Simulation summary

Compound	Space group	Case	Theory	Remark	Result
Mo/a-Al₂O₃/Mo junction with (110)-oriented electrodes	-	Mo atom (bonded to 10 Mo at 2.56 to 3.20 Å and 1 Al at 2.57 Å; in the electrode's outer plane) in a stack	r2SCAN ΔSCF	atoms' shifts narrowly missed their lab check; one small model of the interface; the stack has a lower, rebuilt form	Mo 3d5/2 BE (vs. E_F, calibrated to one measured line) 227.54 eV; ΔBE (Mo 3d, vs. electrode-interior mean) -0.53 eV
CF adsorbate on a bare germanium (100) substrate, p(2×2) buckled-dimer surface	-	non-dissociative adsorption, θ = 0.78 nm⁻²	r2SCAN+rVV10	at best metastable, as a reacted form is lower in r2SCAN+rVV10	shortest bond from adsorbate C to surface Ge 2.02 Å; maximum adsorption-induced C–F bond length change 0.080 Å
isolated neutral Be–Ag atom pair	-	zero of energy at infinitely separated atoms, lowest electronic state obtained	scalar-relativistic LDA	not checked against measurements	interaction energy ΔE_int at 0.4 Å 754.6 eV; interaction energy ΔE_int at 0.45 Å 546.3 eV; interaction energy ΔE_int at 0.5 Å 406.4 eV; interaction energy ΔE_int at 0.6 Å 238.4 eV; interaction energy ΔE_int at 0.7 Å 144.4 eV; interaction energy ΔE_int at 0.8 Å 86.92 eV
bare (001)-oriented monoclinic WO₃ surface	-	ordered monolayer of the thiol C11H24OS (R-SH → RS* + H*, R = 11-hydroxyundecyl, H* on a surface anion), molecular coverage 3.69 nm⁻², 2 per periodic cell	rev-vdW-DF2	this kind of calculation missed its lab check; such tilts were far too large; protons moved, so the layer isn't quite the equation's product	average chain tilt angle with respect to the surface normal 49 °
isolated neutral Kr–Ir atom pair	-	lowest of the calculated electronic states	scalar-relativistic r2SCAN	-	energy separation of the two lowest-lying electronic configurations found at an internuclear distance of 0.35 Å 0.12 eV; energy separation of the two lowest-lying electronic configurations found at an internuclear distance of 0.4 Å 0.50 eV; energy separation of the two lowest-lying electronic configurations found at an internuclear distance of 1 Å 0.05 eV; energy separation of the two lowest-lying electronic configurations found at an internuclear distance of 1.5 Å 0.96 eV; energy separation of the two lowest-lying electronic configurations found at an internuclear distance of 1.6 Å 0.43 eV; energy separation of the two lowest-lying electronic configurations found at an internuclear distance of 1.8 Å 0.26 eV
Sc substituting for Al paired with an N vacancy at the 180° domain wall on (213̄0) in wurtzite AlN	-	IDB* domain wall, kink-to-kink distance 2½ cells, step carried by the kinks already present, charge +1, two-site defect at (0.333, 0.667, 0) and (0.333, 0.667, 0.5) of the nonpolar parent unit cell, planar defect density of 1 per 82 Å² of wall	r2SCAN on r2SCAN+rVV10 geometries	not checked against measurements; uncorrected for its images' field, which can attract the wall	defect–domain-wall binding energy (positive = attractive) 0.214 eV; absolute difference in defect energy between the two domains 0.211 eV
zinc-blende Si₀.₅Ge₀.₅	F4̄3m	Pd_Si, atomically ordered alloy, net magnetization 0 μB/cell (q = 0), 1 μB/cell (q = -1)	HISS	the same atoms are lower as another defect; the spin is unsure; other motions may carry the capture; the carrier changes its orbital on the way; such barriers missed their lab check, and real ones can be far lower	Marcus barrier height for hole trapping at the defect with charge -1 0.69 eV
bare NiSi (010) substrate (Pnma axes, b < a, c)	-	C atom (bonded to 3 H and Pt; C-Pt 2.05 Å; one of 2 alike) of intact adsorbed Pt(MeCp)Me3, coverage 0.89 × 10¹⁴ cm⁻²	PBEsol ΔSCF on r2SCAN+rVV10 geometries	not checked against measurements; the thin slab distorts; the surface is metastable, as it has a lower form; partly dissociated, with a bond stretched by over 18%; at best metastable, as a reacted form is lower	C 1s core-electron binding energy shift ΔCEBE relative to C with 3 H and Pt as bonded neighbours in Pt(MeCp)Me3 vapour, after adding the work function of the surface without the adsorbate -0.67 eV
reaction Ni(CH2CHCH2)(Cp)* → Ni(CH2CHCH2)* + (Cp)* on Al/Ni-terminated NiAl(110) precovered with 2.1 CH2CHCH2 per nm²	-	slab cell with a surface area of 0.94 nm²	rev-vdW-DF2	this method missed its lab check on clean surfaces' barriers; a lower path may have been missed; DFT didn't follow the whole path	reaction barrier measured from the adsorbed reactant 1.11 eV; transition-state level on the energy profile, with the gas-phase reactant as zero 0.40 eV
amorphous phase of In-Ga-Zn-O with 5:1:6 cation stoichiometry	-	Zn atom (bonded to 4 O; 2.38 Å from the defect) at interstitial H (charge -1; as a hydroxyl; nearest metals Zn at 2.3 Å, Zn at 2.4 Å, In at 2.7 Å, In at 2.7 Å and In at 3.1 Å)	r2SCAN	such values missed their lab check; a learned potential made the glass; metals trap two of the electrons, and in HSE06 such forms are almost never as stable as charge +1; includes a lasting rearrangement of the glass	⁶⁷Zn NMR quadrupolar coupling parameter C_Q 18.7 MHz; quadrupole asymmetry parameter η 0.66
dissociation of adsorbed cyclo[CH(SiCl₂)CHCHCHCH] into cyclo[CH(SiCl)CHCHCHCH]* and Cl* on Co/Si-terminated CoSi(100)	-	-	r2SCAN+rVV10//rev-vdW-DF2	the same calculation in rev-vdW-DF2 missed its lab check; the slab's lower magnetic state isn't used	reaction barrier measured from the adsorbed reactant 0.08 eV
SiOC(CH₃)(CHC(CH₃)(O)) on Ir(111)	-	-	rev-vdW-DF2	-	sum of net atomic Bader charges over the adsorbate 0.70 e; change in work function due to adsorption of one adsorbate per 1.03 nm² -0.91 eV; highest harmonic vibrational frequency of the adsorbate 3047 cm⁻¹